First-principles data

cubic elemental tantalum (Ta) (space group Im3̄m, #229), one phosphorus atom captured by a single vacancy, phosphorus with 14 Ta in its first coordination shell by PBEsol on rescaled r2SCAN geometries (remark: not checked against measurements) => binding energy of interstitial phosphorus to the vacancy excluding ZPE (positive for attraction) 4.21 eV, P–vacancy binding energy (relative to interstitial P, positive for attraction, with r2SCAN ZPE correction) 4.27 eV